Relaxed structures from a DFT study of interstitial O near the interface of HfO2 on Si(001)

They can include metastable forms and reference structures, such as a clean host or a free molecule. Learned potentials proposed many of the starting structures, and made any amorphous part.

A periodic cell (H4Hf39O91Si104, charge -1, net moment 1 μB), relaxed in r2SCAN:
238
Lattice="10.8885 0 0 0 10.8885 0 -0.3885 -0.5417 31.6355" pbc="T T T"
O 6.603 9.657 0.034
O 1.429 9.42 0.148
O 1.251 4.201 0.28
Si 7.71 8.432 0.401
Si 0.212 10.499 0.39
Si 5.518 10.82 0.529
Si 2.436 3.091 0.552
Si 0.02 5.228 0.637
Si 5.894 4.987 0.73
Si 2.484 8.283 0.678
Si 7.534 3.213 0.768
Si 1.269 1.345 1.684
Si 9.408 9.501 1.72
Si 4.037 4.118 1.922
Si 1.209 6.799 1.937
Si 6.753 6.83 1.89
Si 4.017 9.567 1.878
Si 6.666 1.403 1.952
Si 9.372 4.076 1.954
Si 8.124 0.014 3.164
Si 2.614 0.058 3.173
Si 10.788 2.646 3.163
Si 2.65 5.483 3.25
Si 5.348 8.17 3.227
Si 10.713 8.185 3.213
Si 5.287 2.712 3.322
Si 8.11 5.522 3.305
Si 1.26 4.064 4.529
Si 1.231 9.569 4.528
Si 6.735 9.551 4.539
Si 3.932 1.357 4.635
Si 9.443 1.351 4.58
Si 6.693 4.123 4.597
Si 3.974 6.848 4.613
Si 9.448 6.849 4.661
Si 5.353 -0.001 5.923
Si 10.788 0.012 5.947
Si 8.07 2.737 5.921
Si -0.067 5.442 5.932
Si 2.589 8.212 5.923
Si 2.589 2.744 5.957
Si 5.33 5.474 5.962
Si 8.055 8.211 5.958
Si 1.24 1.386 7.312
Si 6.7 1.376 7.291
Si 3.962 4.105 7.31
Si 9.433 4.1 7.279
Si 1.263 6.823 7.305
Si 6.695 6.845 7.304
Si 3.975 9.545 7.282
Si 9.419 9.558 7.313
Si 2.625 0.027 8.639
Si 8.073 5.474 8.628
Si 8.056 0.023 8.674
Si 5.333 2.737 8.655
Si 10.776 2.755 8.664
Si 2.616 5.466 8.683
Si 5.316 8.185 8.659
Si 10.773 8.187 8.657
Si 3.96 1.38 10.022
Si 9.422 1.399 10.016
Si 1.241 4.108 10.044
Si 6.708 4.124 9.979
Si 3.984 6.82 10.038
Si 9.411 6.827 10.016
Si 6.669 9.545 10.021
Si 1.266 9.556 9.992
Si 8.065 2.787 11.348
Si -0.074 0.048 11.352
Si 5.315 0.023 11.391
Si 2.602 2.73 11.406
Si 5.353 5.441 11.381
Si -0.107 5.5 11.398
Si 8.003 8.148 11.375
Si 2.608 8.195 11.365
Si 9.413 9.549 12.605
Si 6.671 1.456 12.675
Si 3.993 4.08 12.739
Si 9.408 4.142 12.734
Si 3.947 9.536 12.746
Si 1.249 1.383 12.802
Si 1.283 6.846 12.756
Si 6.671 6.777 12.801
Si 8.088 0.078 13.907
Si -0.164 8.233 14.019
Si -0.099 2.846 14.117
Si 2.687 5.468 14.109
Si 5.253 8.137 14.129
Si 2.621 -0.012 14.17
Si 5.328 2.73 14.155
Si 8.037 5.403 14.19
Si 6.714 9.608 15.167
Si 9.349 1.443 15.324
Si 9.47 6.809 15.399
Si 4.004 1.333 15.546
Si 1.348 4.136 15.5
Si 1.161 9.529 15.461
Si 6.643 4.069 15.602
Si 3.957 6.791 15.626
Si 0.135 0.454 16.587
Si 2.012 7.692 16.649
Si 8.086 8.323 16.55
Si 0.361 5.92 16.709
Si 5.585 0.007 16.773
Si 7.73 2.342 16.801
O 1.336 1.518 17.02
Si 2.771 2.816 16.966
Si 5.109 5.194 17.058
O 6.683 1.137 17.284
O 3.976 4.035 17.281
O 6.861 7.596 17.298
O 9.077 9.331 17.317
H 8.383 2.882 18.017
O 5.006 9.94 17.986
O 10.428 0.427 18.112
H 2.202 8.086 18.06
O 0 5.445 18.209
O 5.661 5.691 18.53
O 2.685 2.528 18.61
Hf 5.913 7.899 19.059
Hf 9.185 10.119 19.204
Hf 1.046 1.409 19.296
O 7.614 8.909 19.475
O 1.677 10.307 19.455
O 3.853 7.832 19.577
O 10.613 2.824 19.747
Hf 3.648 9.958 19.709
O 8.557 6.107 19.828
O 8.063 0.81 19.86
Hf 10.103 4.818 19.928
O 5.953 2.997 19.966
O 4.346 0.971 20.092
Hf 3.948 3.121 20.244
O 10.073 8.675 20.273
Hf 6.795 4.871 20.434
O 2.471 4.552 20.533
O 8.503 3.719 20.609
O 10.51 0.346 20.747
O 6.478 7.02 20.748
O 5.419 9.6 20.668
Hf 6.275 0.717 20.821
O 2.058 1.936 21.079
O 4.798 5.007 21.094
Hf 3.271 6.551 21.135
Hf 8.348 7.777 21.133
Hf 9.209 1.939 21.309
Hf 0.784 9.578 21.432
O 0.293 5.232 21.527
O 1.466 7.607 21.564
O 2.862 10.029 21.62
O 7.491 9.95 21.935
O 7.292 1.896 22.152
O 4.061 2.813 22.3
Hf 1.605 3.747 22.259
O 4.36 7.603 22.34
O 9.091 6.299 22.412
O -0.27 2.774 22.544
O 6.885 4.876 22.496
O 5.219 0.396 22.697
Hf 3.176 0.852 22.687
O 10.1 8.694 22.802
Hf 5.62 9.042 22.777
O 3.001 5.375 22.946
Hf 0.115 6.733 22.971
Hf 4.997 4.476 23.232
O 7.364 7.939 23.222
O 0.988 -0.339 23.285
O 9.189 0.716 23.371
O 1.997 2.194 23.673
Hf 8.566 9.721 23.693
O 0.809 5.004 24.041
Hf 7.782 5.984 23.996
Hf 0.163 1.429 24.068
Hf 6.74 1.463 24.053
O 1.589 7.676 24.336
O 6.057 3.248 24.438
O 3.257 -0.306 24.461
O 5.674 5.971 24.505
O 6.626 10.339 24.537
O 9.888 6.637 24.824
O 4.917 8.54 24.759
Hf 2.574 5.935 24.924
O 3.632 4.18 25.097
O 8.506 4.41 25.181
Hf 1.608 9.548 25.196
O 5.047 1.343 25.547
O 0.189 2.82 25.521
O 7.98 1.5 25.721
Hf 10.46 4.763 25.736
O 8.847 9.583 25.679
O 0.694 0.368 25.796
Hf 4.774 10.265 25.841
O 7.591 7.008 25.85
Hf 5.615 7.215 26.111
Hf 4.31 2.953 26.443
O 1.353 5.576 26.518
O 3.599 6.764 26.496
Hf 9.365 7.737 26.546
O 0.308 8.669 26.722
O 3.034 9.408 26.727
Hf 7.707 3.284 26.77
O 5.852 4.206 26.889
O 6.177 9.174 27.05
Hf 7.954 -0.133 27.234
Hf 0.407 1.798 27.338
O 9.688 3.341 27.328
O 2.426 2.671 27.354
O 9.848 5.957 27.493
O 9.762 0.454 27.849
O 4.421 0.328 27.909
O 7.029 1.709 27.94
Hf 2.209 6.588 28.079
O 6.014 6.75 28.157
O 8.841 8.859 28.198
O 1.377 0.179 28.531
O 7.76 4.327 28.711
O 3.581 5.276 28.729
Hf -0.139 9.684 28.663
Hf 3.043 9.866 28.66
O 4.667 2.951 28.755
Hf 5.784 4.882 28.869
Hf 9.978 4.578 28.997
O 1.606 8.394 28.959
O 6.939 -0.413 29.132
O 0.435 2.929 29.091
Hf 5.586 1.157 29.239
Hf 2.41 3.59 29.166
O 1.101 5.315 29.171
Hf 6.39 8.515 29.174
O 4.438 8.656 29.402
O 7.524 7.412 30.507
O 10.206 10.201 30.517
O 2.745 2.401 30.733
O 4.667 0.219 30.835
O 5.39 4.853 30.808
H 7.371 2.3 30.943
O 9.754 5.09 30.914
H 2.739 7.051 31.161

A periodic cell (H4Hf39O91Si104, charge -2), relaxed in r2SCAN:
238
Lattice="10.8885 0 0 0 10.8885 0 -0.3885 -0.5417 31.6355" pbc="T T T"
O 1.298 9.349 0.154
O 1.176 4.157 0.263
Si 7.617 8.376 0.402
Si 0.137 10.488 0.414
Si 5.328 10.695 0.432
Si 2.386 3.081 0.563
Si 7.408 3.182 0.748
Si 5.8 4.981 0.74
Si 10.854 5.197 0.661
Si 2.358 8.224 0.708
Si 1.208 1.323 1.689
Si 9.297 9.488 1.702
Si 6.496 1.335 1.842
Si 9.277 4.037 1.923
Si 3.945 4.12 1.944
Si 6.663 6.801 1.912
Si 3.893 9.508 1.893
Si 1.106 6.756 1.989
Si 7.981 -0.01 3.112
Si 10.691 2.612 3.145
Si 2.519 0.029 3.186
Si 5.248 8.132 3.238
Si 10.591 8.163 3.212
Si 5.183 2.662 3.288
Si 2.556 5.456 3.285
Si 8.024 5.479 3.301
Si 9.319 1.317 4.547
Si 1.151 4.028 4.533
Si 1.121 9.537 4.53
Si 6.63 9.53 4.532
Si 3.836 1.33 4.643
Si 6.596 4.072 4.579
Si 3.877 6.819 4.64
Si 9.345 6.819 4.669
Si 5.254 -0.026 5.917
Si 10.659 -0.018 5.923
Si 2.482 2.71 5.947
Si 7.975 2.699 5.904
Si 5.234 5.431 5.95
Si 10.722 5.416 5.924
Si 2.484 8.183 5.922
Si 7.948 8.184 5.942
Si 1.123 1.349 7.289
Si 6.604 1.346 7.284
Si 3.851 4.075 7.304
Si 9.332 4.07 7.265
Si 1.163 6.792 7.305
Si 6.592 6.816 7.289
Si 3.874 9.517 7.275
Si 9.308 9.526 7.31
Si 2.513 -0.003 8.599
Si 5.219 2.7 8.623
Si 10.67 2.721 8.63
Si 7.977 5.453 8.59
Si 5.216 8.152 8.632
Si 10.668 8.151 8.636
Si 7.949 -0.003 8.657
Si 2.519 5.445 8.669
Si 6.589 4.112 9.925
Si 3.843 1.339 9.993
Si 9.316 1.377 9.994
Si 1.139 4.071 10.015
Si 3.889 6.802 10.028
Si 9.311 6.787 10.001
Si 1.166 9.528 9.965
Si 6.559 9.518 10.009
Si 10.717 0.023 11.295
Si 7.936 2.776 11.265
Si 5.258 5.419 11.342
Si 7.904 8.117 11.33
Si 2.515 8.181 11.331
Si 5.183 -0.011 11.357
Si 2.504 2.697 11.356
Si 10.678 5.447 11.356
Si 6.544 1.456 12.596
Si 9.316 9.53 12.553
Si 3.903 4.041 12.694
Si 9.257 4.108 12.685
Si 1.207 6.792 12.69
Si 1.146 1.358 12.755
Si 6.566 6.76 12.772
Si 3.833 9.511 12.769
Si 7.949 0.073 13.765
Si 10.664 8.189 13.891
Si 10.621 2.769 14.018
Si 2.609 5.428 14.033
Si 5.252 2.727 14.097
Si 7.947 5.413 14.146
Si 5.158 8.091 14.118
Si 2.5 0.014 14.157
Si 6.627 9.625 15.107
Si 9.202 1.354 15.26
Si 1.037 4.245 15.315
Si 9.392 6.856 15.335
Si 1.09 9.45 15.377
Si 3.999 1.284 15.521
Si 6.582 4.053 15.57
Si 3.876 6.701 15.628
Si 8.08 8.424 16.382
Si 10.333 -0.232 16.502
O 1.716 3.313 16.509
Si 0.223 5.98 16.645
Si 1.94 7.648 16.612
Si 5.565 -0.006 16.738
Si 7.665 2.32 16.747
Si 3.118 2.778 17.08
Si 5.159 5.208 17.1
O 9.163 9.554 17.169
O 6.625 1.138 17.319
O 7.013 7.714 17.35
O 4.117 3.982 17.645
H 8.372 2.868 17.936
O -0.22 0.429 17.993
H 2.14 8.079 18.019
O 5.023 9.94 18.003
O -0.044 5.425 18.154
O 2.734 2.121 18.531
O 5.777 5.78 18.521
Hf 6.009 7.985 19.047
Hf 9.293 10.216 19.263
Hf 1.061 1.362 19.464
O 7.755 8.999 19.452
O 3.93 7.864 19.589
O 1.72 10.26 19.569
Hf 3.72 9.972 19.733
O -0.22 2.829 19.771
O 8.162 0.875 19.883
Hf 10.19 4.84 19.921
O 8.659 6.151 19.866
O 6.038 3.031 20.001
O 4.434 0.987 20.166
Hf 4.035 3.105 20.209
O 10.165 8.734 20.277
Hf 6.872 4.931 20.432
O 2.538 4.492 20.491
O 8.577 3.768 20.633
O 6.58 7.091 20.736
O 5.515 9.623 20.667
O 10.547 0.366 20.772
Hf 6.364 0.732 20.856
O 2.099 1.9 21.125
O 4.863 5.044 21.064
Hf 3.372 6.569 21.133
Hf 8.45 7.812 21.147
Hf 9.263 2.006 21.368
O 0.397 5.253 21.527
Hf 0.897 9.555 21.489
O 1.552 7.617 21.584
O 2.984 10.019 21.675
O 7.584 9.982 21.939
O 7.367 1.924 22.19
O 4.091 2.863 22.268
Hf 1.713 3.767 22.28
O 4.46 7.604 22.342
O 9.179 6.322 22.433
O 6.949 4.926 22.491
O -0.18 2.802 22.568
O 5.306 0.427 22.721
Hf 3.263 0.856 22.726
O 10.18 8.706 22.813
Hf 5.708 9.063 22.802
O 3.067 5.401 22.941
Hf 0.2 6.733 22.997
Hf 5.067 4.511 23.226
O 7.452 7.96 23.221
O 1.081 -0.3 23.296
O 9.269 0.747 23.411
O 2.09 2.221 23.701
Hf 8.646 9.744 23.724
Hf 7.876 5.997 24.021
Hf 0.255 1.453 24.1
Hf 6.824 1.469 24.104
O 0.895 5.019 24.065
O 1.673 7.709 24.347
O 6.065 3.24 24.395
O 3.34 -0.27 24.498
O 5.773 5.981 24.522
O 6.719 10.336 24.52
O 9.978 6.644 24.846
O 4.993 8.569 24.773
Hf 2.652 5.97 24.957
O 3.713 4.223 25.111
O 8.579 4.42 25.228
Hf 1.697 9.564 25.271
O 0.282 2.846 25.549
O 5.154 1.343 25.606
O 8.927 9.611 25.706
O 0.775 0.392 25.817
O 8.039 1.506 25.776
Hf 10.553 4.792 25.78
O 7.691 7.06 25.832
Hf 4.818 10.273 25.907
Hf 5.715 7.238 26.119
Hf 4.398 2.978 26.448
O 3.695 6.82 26.492
O 1.447 5.651 26.558
Hf 9.461 7.764 26.577
O 0.394 8.692 26.734
O 3.088 9.482 26.797
Hf 7.825 3.274 26.854
O 5.965 4.169 26.912
O 6.25 9.173 27.072
Hf 8.039 -0.157 27.311
Hf 0.503 1.816 27.374
O 2.531 2.684 27.371
O 9.803 3.374 27.363
O 9.922 5.983 27.518
O 4.529 0.314 27.949
O 9.844 0.488 27.87
O 7.122 1.677 28.022
Hf 2.385 6.674 28.135
O 6.157 6.711 28.126
O 8.939 8.891 28.215
O 1.459 0.216 28.566
O 3.709 5.27 28.676
Hf -0.046 9.716 28.72
O 4.765 2.932 28.79
O 7.856 4.305 28.752
Hf 3.148 9.931 28.826
Hf 5.888 4.87 28.907
Hf 10.12 4.622 29.035
O 1.656 8.463 29.013
O 0.551 2.973 29.103
O 6.96 -0.469 29.2
Hf 2.523 3.619 29.185
O 1.235 5.37 29.188
O 4.359 8.382 29.211
Hf 6.351 8.462 29.206
Hf 5.675 1.148 29.302
O 7.48 7.35 30.506
O 10.206 10.258 30.52
O 4.41 -0.075 30.618
O 2.777 2.432 30.765
O 5.364 4.87 30.807
H 7.201 2.306 30.887
O 9.782 5.136 30.91
H 2.624 7.001 31.188
O 6.053 9 31.562

A periodic cell (H4Hf39O91Si104, charge -2), relaxed in r2SCAN:
238
Lattice="10.8885 0 0 0 10.8885 0 -0.3885 -0.5417 31.6355" pbc="T T T"
O 1.424 9.392 0.143
O 6.598 9.649 0.059
O 1.242 4.172 0.295
Si 7.7 8.42 0.401
Si 0.217 10.483 0.381
Si 2.443 3.078 0.547
Si 5.52 10.817 0.545
Si 0.024 5.214 0.647
Si 5.895 4.975 0.723
Si 2.486 8.266 0.683
Si 7.532 3.198 0.773
Si 1.273 1.327 1.68
Si 9.408 9.486 1.714
Si 4.039 4.105 1.923
Si 1.213 6.782 1.947
Si 6.748 6.814 1.892
Si 4.013 9.556 1.884
Si 6.667 1.393 1.969
Si 9.368 4.063 1.958
Si 2.606 0.039 3.181
Si 8.124 -0.006 3.168
Si 10.785 2.626 3.162
Si 5.341 8.152 3.232
Si 10.707 8.168 3.215
Si 5.281 2.699 3.332
Si 2.65 5.463 3.259
Si 8.101 5.504 3.312
Si 1.254 4.043 4.535
Si 1.222 9.548 4.538
Si 6.73 9.533 4.544
Si 3.924 1.339 4.643
Si 9.44 1.331 4.585
Si 6.686 4.106 4.609
Si 3.97 6.829 4.625
Si 9.441 6.831 4.666
Si 5.345 -0.023 5.93
Si 8.061 2.713 5.929
Si 10.812 5.419 5.937
Si 2.578 8.188 5.933
Si 10.777 -0.011 5.957
Si 2.577 2.72 5.967
Si 5.322 5.454 5.978
Si 8.045 8.191 5.965
Si 1.227 1.361 7.324
Si 6.689 1.353 7.303
Si 3.949 4.08 7.324
Si 9.423 4.077 7.287
Si 1.252 6.797 7.317
Si 6.687 6.827 7.317
Si 3.965 9.523 7.291
Si 9.406 9.534 7.327
Si 2.611 -0.001 8.648
Si 8.064 5.453 8.634
Si 8.039 -0.004 8.688
Si 5.317 2.708 8.668
Si 10.76 2.727 8.673
Si 2.601 5.438 8.698
Si 5.303 8.163 8.671
Si 10.758 8.158 8.67
Si 3.942 1.346 10.039
Si 9.403 1.374 10.031
Si 6.693 4.107 9.982
Si 9.4 6.795 10.037
Si 1.256 9.524 10.004
Si 6.651 9.521 10.042
Si 1.224 4.075 10.06
Si 3.971 6.795 10.053
Si 8.04 2.77 11.348
Si -0.089 0.015 11.355
Si 5.285 -0.011 11.412
Si 2.583 2.697 11.418
Si 5.342 5.418 11.393
Si -0.122 5.459 11.418
Si 7.982 8.112 11.386
Si 2.592 8.161 11.38
Si 9.394 9.518 12.607
Si 6.632 1.455 12.674
Si 3.975 4.058 12.748
Si 1.231 1.343 12.816
Si 9.374 4.113 12.758
Si 1.275 6.803 12.777
Si 6.648 6.75 12.831
Si 3.929 9.483 12.784
Si 8.04 0.062 13.849
Si 10.697 8.175 14.007
Si -0.129 2.799 14.114
Si 2.701 5.44 14.136
Si 2.594 -0.057 14.182
Si 5.303 2.73 14.171
Si 8.014 5.382 14.218
Si 5.236 8.089 14.177
Si 6.718 9.597 15.155
Si 9.293 1.387 15.293
Si 9.443 6.796 15.436
Si 1.312 4.123 15.488
Si 1.133 9.444 15.456
Si 4.005 1.297 15.551
Si 6.611 4.056 15.651
Si 3.968 6.712 15.721
Si 8.109 8.378 16.509
Si -0.024 0.278 16.561
Si 5.585 -0.008 16.741
Si 0.332 5.886 16.696
Si 1.993 7.628 16.666
Si 7.716 2.311 16.787
Si 2.446 2.511 16.821
O 1.237 1.339 16.851
Si 5.193 5.177 17.25
O 6.669 1.12 17.308
O 6.853 7.712 17.275
O 9.094 9.39 17.309
O 4.216 4.055 17.882
H 8.403 2.847 17.986
O 4.998 9.932 17.96
O 10.368 0.458 18.117
H 2.13 8.033 18.081
O -0.028 5.414 18.199
O 2.473 2.52 18.477
O 5.911 5.822 18.595
Hf 5.958 7.971 19.05
Hf 9.153 10.154 19.232
Hf 0.968 1.385 19.332
O 1.661 10.302 19.44
O 7.65 8.913 19.467
O 3.884 7.897 19.561
O 10.561 2.835 19.743
Hf 3.664 10.02 19.673
O 8.027 0.857 19.878
O 4.273 1.099 19.93
Hf 3.916 3.27 19.906
Hf 10.099 4.85 19.935
O 8.573 6.16 19.853
O 5.974 3.028 20.037
O 10.1 8.711 20.261
Hf 6.827 4.979 20.446
O 2.453 4.595 20.453
O 8.492 3.767 20.611
O 5.446 9.765 20.633
Hf 6.199 0.997 20.74
O 10.477 0.36 20.762
O 6.5 7.147 20.834
O 1.981 1.934 21.042
O 4.794 5.109 20.995
Hf 3.288 6.617 21.101
Hf 8.39 7.84 21.188
Hf 9.207 1.987 21.308
Hf 0.796 9.584 21.413
O 0.32 5.246 21.521
O 1.467 7.637 21.552
O 2.869 10.103 21.587
O 7.612 9.841 21.904
O 7.321 1.965 22.161
O 3.957 2.928 22.153
Hf 1.669 3.753 22.2
O 4.347 7.694 22.308
O 9.094 6.284 22.426
O -0.248 2.793 22.532
O 6.857 4.903 22.496
O 5.242 0.53 22.622
Hf 3.208 0.935 22.612
Hf 5.692 9.079 22.688
O 10.097 8.674 22.79
O 3 5.436 22.902
Hf 0.123 6.727 22.963
Hf 4.954 4.492 23.145
O 0.95 -0.353 23.288
O 7.387 7.935 23.303
O 9.169 0.756 23.414
O 2.02 2.206 23.653
Hf 8.596 9.734 23.701
Hf 0.18 1.452 24.043
Hf 6.775 1.486 24.045
O 0.827 5.016 24.039
Hf 7.772 5.981 24.003
O 1.591 7.692 24.322
O 3.278 -0.265 24.41
O 5.92 3.217 24.365
O 6.617 10.355 24.415
O 5.655 5.962 24.494
O 4.946 8.548 24.717
O 9.892 6.634 24.83
Hf 2.58 5.956 24.9
O 3.601 4.197 25.049
Hf 1.625 9.579 25.145
O 8.503 4.383 25.19
O 0.196 2.828 25.508
O 5.118 1.323 25.593
Hf 10.471 4.774 25.725
O 8.793 9.579 25.701
O 0.723 0.39 25.781
O 7.953 1.499 25.763
Hf 4.781 10.256 25.793
O 7.597 6.963 25.885
Hf 5.619 7.224 26.071
Hf 4.346 2.976 26.362
O 1.368 5.584 26.51
O 3.608 6.779 26.482
Hf 9.365 7.74 26.543
O 0.297 8.704 26.689
O 3.047 9.423 26.685
Hf 7.755 3.279 26.829
O 5.892 4.184 26.871
O 6.183 9.184 27.028
Hf 7.965 -0.129 27.275
Hf 0.444 1.803 27.32
O 2.465 2.667 27.317
O 9.734 3.352 27.341
O 9.88 5.967 27.503
O 9.792 0.459 27.84
O 4.441 0.315 27.922
O 7.093 1.718 28.025
Hf 2.234 6.583 28.062
O 6.005 6.743 28.137
O 8.86 8.86 28.21
O 1.403 0.179 28.521
Hf -0.118 9.682 28.641
Hf 3.058 9.864 28.62
O 4.686 2.949 28.744
O 7.786 4.344 28.722
O 3.614 5.272 28.702
Hf 5.798 4.878 28.857
O 1.615 8.385 28.925
Hf 10.037 4.588 29.001
O 6.934 -0.435 29.142
O 0.487 2.926 29.082
Hf 2.464 3.574 29.137
Hf 5.592 1.155 29.248
O 1.145 5.307 29.176
Hf 6.378 8.498 29.154
O 4.433 8.646 29.399
O 7.498 7.402 30.504
O 10.226 10.196 30.505
O 2.763 2.409 30.731
O 5.398 4.839 30.798
O 4.686 0.226 30.854
O 9.777 5.09 30.917
H 7.373 2.278 30.952
H 2.743 7.032 31.169

A periodic cell (H4Hf39O91Si104, charge -1, net moment 1 μB), relaxed in r2SCAN:
238
Lattice="10.8885 0 0 0 10.8885 0 -0.3885 -0.5417 31.6355" pbc="T T T"
O 1.352 9.434 0.134
O 1.182 4.217 0.275
Si 7.684 8.493 0.395
Si 0.154 10.531 0.367
Si 2.391 3.134 0.53
Si 5.48 10.875 0.459
Si 10.848 5.256 0.616
Si 5.834 5.036 0.734
Si 2.423 8.311 0.662
Si 7.466 3.256 0.76
Si 1.213 1.382 1.655
Si 9.355 9.553 1.725
Si 3.966 9.616 1.826
Si 6.587 1.445 1.93
Si 9.304 4.118 1.94
Si 3.97 4.164 1.918
Si 1.141 6.831 1.921
Si 6.694 6.886 1.876
Si 2.551 0.088 3.144
Si 10.717 2.677 3.139
Si 8.042 0.055 3.15
Si 2.572 5.517 3.242
Si 5.275 8.216 3.204
Si 10.646 8.216 3.204
Si 5.21 2.747 3.31
Si 8.037 5.563 3.294
Si 1.178 4.096 4.515
Si 1.163 9.6 4.513
Si 6.654 9.59 4.528
Si 3.851 1.391 4.622
Si 9.362 1.388 4.564
Si 6.615 4.159 4.585
Si 3.896 6.888 4.596
Si 9.372 6.885 4.654
Si 5.266 0.029 5.913
Si 10.698 0.035 5.928
Si 2.499 2.773 5.943
Si 7.985 2.766 5.911
Si 5.241 5.505 5.949
Si 10.736 5.467 5.923
Si 2.506 8.238 5.915
Si 7.968 8.242 5.946
Si 1.142 1.413 7.291
Si 6.609 1.406 7.285
Si 3.865 4.135 7.303
Si 9.342 4.128 7.272
Si 1.175 6.847 7.3
Si 6.604 6.876 7.292
Si 3.886 9.574 7.274
Si 9.327 9.583 7.311
Si 2.52 0.053 8.616
Si 5.229 2.759 8.646
Si 7.974 5.498 8.613
Si 7.953 0.044 8.674
Si 10.674 2.769 8.653
Si 2.517 5.49 8.687
Si 5.221 8.209 8.651
Si 10.673 8.198 8.655
Si 3.848 1.394 10.01
Si 9.312 1.424 10.019
Si 1.134 4.114 10.04
Si 6.6 4.155 9.964
Si 9.307 6.831 10.02
Si 3.89 6.851 10.039
Si 1.165 9.583 9.972
Si 6.561 9.566 10.029
Si 10.703 0.053 11.338
Si 7.935 2.813 11.335
Si 2.506 8.236 11.349
Si 5.18 0.036 11.392
Si 2.496 2.74 11.398
Si 5.252 5.463 11.38
Si 10.657 5.476 11.402
Si 7.893 8.154 11.371
Si 9.295 9.562 12.601
Si 6.521 1.496 12.658
Si 3.886 4.098 12.73
Si 1.182 6.851 12.694
Si 1.135 1.385 12.789
Si 9.26 4.132 12.771
Si 6.56 6.795 12.819
Si 3.822 9.556 12.789
Si 7.924 0.103 13.842
Si 10.625 8.194 13.958
Si 10.652 2.786 14.109
Si 2.57 5.488 14.059
Si 2.482 0.031 14.203
Si 5.204 2.767 14.171
Si 7.908 5.425 14.235
Si 5.139 8.142 14.151
Si 6.606 9.64 15.174
Si 9.184 1.398 15.318
Si 1.149 4.191 15.366
Si 9.403 6.815 15.423
Si 1.063 9.46 15.419
Si 3.895 1.362 15.583
Si 3.835 6.766 15.632
Si 6.502 4.091 15.674
Si 10.3 -0.216 16.539
Si 8.049 8.396 16.453
Si 0.277 5.884 16.718
Si 1.906 7.656 16.663
Si 5.51 0.048 16.789
Si 7.636 2.367 16.82
Si 4.972 5.241 17.155
O 9.132 9.551 17.171
O 6.606 1.165 17.333
Si 2.945 2.702 17.287
O 6.943 7.72 17.393
O 1.334 2.601 17.488
O 3.787 4.119 17.528
O 10.61 0.411 18.027
H 8.373 2.887 17.997
H 2.108 8.085 18.065
O 5 10.003 18.065
O -0.063 5.409 18.226
O 5.558 5.863 18.569
O 3.276 1.896 18.706
Hf 5.949 7.951 19.13
Hf 1.161 1.486 19.293
Hf 9.308 10.21 19.272
O 7.726 8.993 19.471
O 1.739 10.335 19.478
O 3.844 7.87 19.622
O 6.012 3.254 19.701
O 8.529 6.124 19.801
Hf 3.684 10.021 19.757
O 8.148 0.842 19.912
O -0.203 2.825 19.905
Hf 10.099 4.806 19.962
O 10.196 8.671 20.167
Hf 4.168 3.021 20.338
O 2.614 4.392 20.472
Hf 6.843 4.914 20.501
O 4.575 0.887 20.564
O 10.562 0.333 20.736
O 8.526 3.719 20.684
O 5.46 9.444 20.688
O 6.541 7.139 20.926
Hf 6.494 0.374 21.002
O 2.191 1.903 21.09
Hf 3.251 6.435 21.069
Hf 8.519 7.786 21.126
O 4.879 5.005 21.211
Hf 9.269 1.949 21.385
Hf 0.864 9.54 21.439
O 0.436 5.198 21.468
O 1.505 7.564 21.538
O 2.889 10.018 21.674
O 7.657 9.79 21.918
O 7.292 1.809 22.205
Hf 1.647 3.648 22.222
O 9.162 6.2 22.338
O 4.391 2.685 22.412
O 4.236 7.454 22.387
O -0.21 2.754 22.617
O 6.96 4.77 22.568
O 10.096 8.571 22.646
Hf 3.45 0.781 22.724
Hf 5.69 8.661 22.691
O 5.456 -0.004 22.91
O 3.027 5.219 22.919
Hf 0.187 6.649 22.962
O 9.279 0.666 23.287
Hf 5.07 4.435 23.322
O 7.533 7.921 23.34
O 0.852 10.341 23.373
O 2.094 2.044 23.606
Hf 8.757 9.667 23.687
O 0.848 4.936 24.015
Hf 7.867 5.955 23.996
Hf 0.259 1.346 24.092
Hf 6.797 1.469 24.157
O 1.624 7.586 24.309
O 3.236 10.407 24.403
O 5.74 6.015 24.457
O 6.251 3.275 24.725
O 5.151 8.574 24.703
O 9.941 6.623 24.786
Hf 2.629 5.857 24.908
O 6.883 -0.352 25.068
O 3.74 4.133 25.099
O 8.614 4.421 25.134
O 4.852 1.34 25.225
Hf 1.614 9.452 25.217
O 0.315 2.779 25.514
O 8.277 1.639 25.614
O 9.099 9.509 25.617
Hf 10.539 4.696 25.727
O 0.781 0.319 25.82
Hf 4.788 10.272 25.756
O 7.646 6.926 25.896
Hf 5.678 7.198 26.159
O 3.643 6.767 26.43
Hf 4.449 2.896 26.463
O 1.411 5.538 26.488
Hf 9.424 7.658 26.566
Hf 7.694 3.36 26.662
O 3.091 9.361 26.714
O 0.397 8.539 26.791
O 5.829 4.371 26.906
Hf 7.926 -0.128 26.959
O 6.165 9.129 27.052
Hf 0.429 1.773 27.336
O 2.515 2.694 27.337
O 9.709 3.318 27.285
O 6.681 1.715 27.45
O 9.899 5.894 27.469
O 4.369 0.411 27.791
O 9.755 0.439 27.753
Hf 2.214 6.623 28.045
O 8.824 8.831 28.139
O 6.076 6.802 28.206
O 1.37 0.181 28.526
Hf -0.17 9.713 28.639
Hf 3.062 9.876 28.634
O 7.766 4.253 28.678
O 3.6 5.351 28.723
O 4.713 3.006 28.777
Hf 5.821 4.929 28.886
O 7.015 -0.27 28.971
Hf 10.012 4.531 28.975
O 1.667 8.416 28.989
Hf 5.583 1.171 29.123
O 0.479 2.931 29.06
Hf 2.464 3.632 29.122
O 1.114 5.331 29.128
Hf 6.486 8.608 29.135
O 4.531 8.773 29.373
O 7.561 7.483 30.51
O 10.156 10.22 30.483
O 4.667 0.271 30.743
O 2.727 2.468 30.723
O 5.355 4.907 30.814
H 7.298 2.346 30.932
O 9.722 5.094 30.87
H 2.678 7.067 31.153
O 6.222 9.202 31.627
